Calculated properties

Task: estimate the r²SCAN result for ZnHF [Pmn21].
Answer: onset of strong absorption (10 per μm) 3.714 eV, reflectance at 589 nm 12.31 %, refractive index at 589 nm 2.081, extinction coefficient at 589 nm 0.000, refractive index at 193 nm 1.673 and extinction coefficient at 193 nm 0.727

Task: estimate the N12 result for HfMo2N4V [#8] (remark: doubtful: it includes the strain energy of another functional's geometry).
Answer: formation energy -0.7 eV per atom

Task: estimate the GGA-PBEsol result for K2O6TiZr [#8] (+1.6% [100] uniaxial strain).
Answer: electron effective mass 1.39 electron masses

Q: What does AK13 give for Cd2HgTe4Zn [#8] (+1.5% [001]/[010] shear strain)?
A: The theoretical smallest direct gap is 1.223 eV.